Calculations on NiSi(010) in the MnP structure with 4.4 × 10^14 O atoms/cm², deposited at random and then annealed (mean over 2 configurations, 114 Å² surface unit cell) with DFT (r2SCAN) yield a mean Ni-O bond length between added atoms and the substrate of 1.98 Å and a mean Si-O bond length between added atoms and the substrate of 1.67 Å.